With DD-RSH-CAM, we obtain for a Se-on-Hg antisite defect in HgZn2Se3 (space group Cc) (remark: further charges may be stable) a (+2/+1) double donor level above the valence band of 0.30 eV, a (+2/+1) double donor level below the conduction band of 1.58 eV, a (+1/0) donor level above the valence band of 0.57 eV, a (+1/0) donor level below the conduction band of 1.31 eV, a (0/-2) transition level above the valence band of 1.74 eV and a (0/-2) transition level below the conduction band of 0.14 eV.
Calculations on an O-for-As substitution in Be2Ge2AsP3 (space group C2) with HSE06 hybrid DFT yield a (+1/0) donor level above the valence band of 0.39 eV, a (+1/0) donor level below the conduction band of 1.09 eV, a (0/-1) acceptor level above the valence band of 0.90 eV and a (0/-1) acceptor level below the conduction band of 0.58 eV.
Calculations on a vacancy on the Mg sublattice in CaMgSe2 (space group R-3m) with r²SCAN with HSE06 band edges yield a (-1/-2) double acceptor level above the valence band of 0.57 eV and a (-1/-2) double acceptor level below the conduction band of 2.79 eV.
Calculations on a vacancy on the O sublattice in HfZrO4 (space group P2_1) (Wyckoff position 2a (0.43, 0.14, 0.37)) with HSE06 hybrid DFT (remark: further charges may be stable) yield a (+2/+1) double donor level above the valence band of 3.66 eV, a (+2/+1) double donor level below the conduction band of 2.07 eV, a (+1/0) donor level above the valence band of 4.10 eV, a (+1/0) donor level below the conduction band of 1.63 eV, a (0/-1) acceptor level above the valence band of 5.05 eV and a (0/-1) acceptor level below the conduction band of 0.68 eV.
Calculations on a native O interstitial in SrCa4O5 (space group C2/m) with HSE06 hybrid DFT yield a (0/-2) transition level above the valence band of 3.32 eV and a (0/-2) transition level below the conduction band of 1.84 eV.
With r²SCAN with HSE06 band edges, we obtain for O vacancy in MgCrO4 (space group Cmcm) (site 8f at 0 0.25 0.04) (remark: further charges may be stable) a (+2/+1) double donor level above the valence band of 1.71 eV, a (+2/+1) double donor level below the conduction band of 2.08 eV, a (+1/0) donor level above the valence band of 2.78 eV and a (+1/0) donor level below the conduction band of 1.00 eV.
With HSE06 hybrid DFT, we obtain for a Mg-for-Cu substitution in CuBO2 (space group I-42d) a (+1/0) donor level above the valence band of 2.84 eV and a (+1/0) donor level below the conduction band of 0.07 eV.
Calculations on a Sr-for-Ag substitution in Ca2AgBiS4 (space group Fmm2) with r²SCAN with HSE06 band edges yield a (+1/0) donor level above the valence band of 1.31 eV and a (+1/0) donor level below the conduction band of 0.00 eV.
Calculations on the B-H pair (B_N–H_i) in h-BN with HSE06 hybrid DFT (remark: B_N–H_i(-3) may not be converged; at or just beyond a band edge in HSE06) yield a (-1/-3) transition level above the valence band of 5.78 eV and a (-1/-3) transition level below the conduction band of -0.23 eV.
With HSE06 hybrid DFT, we obtain for a F-for-S substitution in Ba4SeS3 (space group Cmmm) (Wyckoff position 4e at (0.25, 0.25, 0)) (remark: further charges may be stable) a (+1/0) donor level above the valence band of 2.96 eV and a (+1/0) donor level below the conduction band of 0.04 eV.
Calculations on a Sn-for-In substitution in InGaN2 (space group Pmc2_1) with r²SCAN with HSE06 band edges yield a (+1/0) donor level above the valence band of 1.57 eV and a (+1/0) donor level below the conduction band of 0.01 eV.
Calculations on a Li-for-Zn substitution in CsErZnSe3 (space group Cmcm) with r²SCAN+rVV10 with HSE06 band edges (remark: further charges may be stable; 4f levels left out) yield a (0/-1) acceptor level above the valence band of 0.21 eV and a (0/-1) acceptor level below the conduction band of 2.84 eV.